DFT results

Task: estimate the DFT-r2SCAN result for the titanium niobium nitride Ti7NbN8 in Fm-3m.
Answer: Re(ε) at 633 nm -12 and imaginary relative permittivity (2nk) at 633 nm 2.5

Q: What does DFT-r2SCAN give for intermetallic Yb2Tl in Pnma?
A: The Re(ε) at 633 nm is -2.7 and the imaginary relative permittivity (2nk) at 633 nm is 19.

Task: estimate the DFT-r2SCAN result for Rh4Ge3Sb in Pm.
Answer: Re(ε) at 633 nm 11 and imaginary relative permittivity (2nk) at 633 nm 22

Q: What does DFT-r2SCAN give for Mn2GaAl in P4/mmm?
A: The Re(ε) at 633 nm is 1.9 and the imaginary relative permittivity (2nk) at 633 nm is 17.

Q: What does DFT-r2SCAN give for intermetallic Sc2CoNi3 in R-3m?
A: The Re(ε) at 633 nm is -9.3 and the imaginary relative permittivity (2nk) at 633 nm is 25.

Q: What does DFT-r2SCAN give for the magnesium nickel arsenide MgNi3As2 in C2/m?
A: The Re(ε) at 633 nm is -1.8 and the imaginary relative permittivity (2nk) at 633 nm is 17.

Q: What does DFT-r2SCAN give for CaLaNi2Ga4 in Amm2?
A: The Re(ε) at 633 nm is -1.9 and the imaginary relative permittivity (2nk) at 633 nm is 15.

Q: What does DFT-r2SCAN give for La3Ni2Si2 in Immm?
A: The Re(ε) at 633 nm is -0.32 and the imaginary relative permittivity (2nk) at 633 nm is 17.

Task: estimate the DFT-r2SCAN result for intermetallic MoIr2 in Cmcm.
Answer: Re(ε) at 633 nm 11 and imaginary relative permittivity (2nk) at 633 nm 39

Task: estimate the DFT-r2SCAN result for intermetallic YScAu4 in P4/mmm.
Answer: Re(ε) at 633 nm 2.3 and imaginary relative permittivity (2nk) at 633 nm 25

Q: What does DFT-r2SCAN give for intermetallic Ca3Mg2Pt3In in Amm2?
A: The Re(ε) at 633 nm is -9.4 and the imaginary relative permittivity (2nk) at 633 nm is 16.

Task: estimate the DFT-r2SCAN result for Ca4CuIn in C2/c.
Answer: Re(ε) at 633 nm -11 and imaginary relative permittivity (2nk) at 633 nm 11

Q: What does DFT-r2SCAN give for intermetallic Ca2La3Rh2 in C2/m?
A: The Re(ε) at 633 nm is -3.7 and the imaginary relative permittivity (2nk) at 633 nm is 14.

Q: What does DFT-r2SCAN give for intermetallic LaNb6Sn5 in R-3m?
A: The Re(ε) at 633 nm is 4.1 and the imaginary relative permittivity (2nk) at 633 nm is 20.

Q: What does DFT-r2SCAN give for the calcium zirconium manganese silicide CaZrMn4Si4 in P4/mmm?
A: The Re(ε) at 633 nm is 4.0 and the imaginary relative permittivity (2nk) at 633 nm is 18.

Task: estimate the DFT-r2SCAN result for HfTiNi4 in F-43m.
Answer: Re(ε) at 633 nm -15 and imaginary relative permittivity (2nk) at 633 nm 28

Task: estimate the DFT-r2SCAN result for TiV3C2As2 in P3m1.
Answer: Re(ε) at 633 nm -1.5 and imaginary relative permittivity (2nk) at 633 nm 21

Q: What does DFT-r2SCAN give for intermetallic Mg8ZnAl2 in Immm?
A: The Re(ε) at 633 nm is -34 and the imaginary relative permittivity (2nk) at 633 nm is 31.

Task: estimate the DFT-r2SCAN result for MgPd4Cu in C2/m.
Answer: Re(ε) at 633 nm -7.3 and imaginary relative permittivity (2nk) at 633 nm 16

Q: What does DFT-r2SCAN give for the manganese nickel gallium nitride Mn6NiGaN2 in Fm-3m?
A: The Re(ε) at 633 nm is 8.9 and the imaginary relative permittivity (2nk) at 633 nm is 17.

Q: What does DFT-r2SCAN give for Y4PdAg2Ga in R-3m?
A: The Re(ε) at 633 nm is -1.7 and the imaginary relative permittivity (2nk) at 633 nm is 9.9.

Task: estimate the DFT-r2SCAN result for the barium strontium copper germanide BaSrCu2Ge2 in P-3m1.
Answer: Re(ε) at 633 nm -3.8 and imaginary relative permittivity (2nk) at 633 nm 11

Task: estimate the r2SCAN+rVV10 result for the indium tin telluride In4SnTe3 in I4/mcm.
Answer: Re(ε) at 633 nm -0.87 and imaginary relative permittivity (2nk) at 633 nm 49

Task: estimate the DFT-r2SCAN result for intermetallic DyZn5Al3 in I4/mmm.
Answer: Re(ε) at 633 nm -12 and imaginary relative permittivity (2nk) at 633 nm 34